Computed values

SiC (P6₃mc, hexagonal), Ni interstitial at the Si-core 90° basal Shockley partial dislocation, 4H polytype, Burgers vector 1/3⟨1-100⟩, line along ⟨11-20⟩, glide plane (0001), core structure: glide set, with the single-period reconstruction, one defect per 12.3 Å of line; HSE06 on r2SCAN geometries (remark: the same calculation in r2SCAN missed its lab check in Si; the clean core has a lower form, which was corrected for); dislocation binding energy for a Fermi level 0.76 eV above the valence band maximum, positive if attractive: 2.53 eV; dislocation binding energy for a Fermi level 2.61 eV above the valence band maximum, positive if attractive: 1.96 eV
Si (Fd-3m, cubic), S replacing Si at a full screw dislocation, Burgers vector 1/2⟨110⟩, line along ⟨110⟩, core structure: glide set, reconstructed with a double period, one defect per 15.4 Å of line; HSE06 on r2SCAN geometries (remark: the same calculation in r2SCAN missed its lab check; the clean core has a lower form, which was corrected for); binding energy to the dislocation (positive = attractive) for a mid-gap Fermi level, charge state 0 at the core and +1 in the bulk: 1.38 eV; segregation energy to the dislocation for charge state +1, sign chosen so that positive means attraction: 1.30 eV; segregation energy to the dislocation for charge state 0, sign chosen so that positive means attraction: 1.73 eV
GaAs (F-43m, cubic), Be_Ga at the As-core Lomer edge dislocation, Burgers vector 1/2⟨110⟩, line along ⟨110⟩, glide plane (001), core structure: 5/7 ring, one defect per 16.0 Å of line; HSE06 on r2SCAN geometries (remark: the same calculation in r2SCAN missed its lab check in Si; includes the potential of a charged line, which depends on the cell; the crystal between the cell's cores is strongly sheared); dislocation binding energy for a Fermi level 0.28 eV above the valence band maximum, positive if attractive: 0.59 eV; dislocation binding energy for a Fermi level 0.69 eV above the valence band maximum, positive if attractive: 0.59 eV